DFT results

PBE predicts that γ-Cu5Zn8 ((001) in-plane biaxial strain of -1%) (remark: doubtful) has a N(E) within ~0.4 eV of EF of 0.203 states/eV per atom.

PBE gives InGa2Al3N6 [Cm] ((010) in-plane biaxial strain of +1.2%) a calculated bandgap energy of 1.76 eV.

PBEsol predicts that Cr2Tl [I4/mmm] (uniaxially strained by +1.5% along [001], zero transverse strain) has a N(E) within ~0.2 eV of EF of 0.950 states/eV per atom, a Fermi velocity averaged over the Fermi surface of 2.937 10⁵ m/s, a strain energy per atom of 1.519 meV/atom and a tension-positive uniaxial stress of 2.478 GPa.

r2SCAN gives VZn2Al [P4/mmm] ((100) in-plane biaxial strain of -2%) a N(E) within ~0.2 eV of EF of 0.298 states/eV per atom and a Fermi velocity averaged over the Fermi surface of 4.953 10⁵ m/s.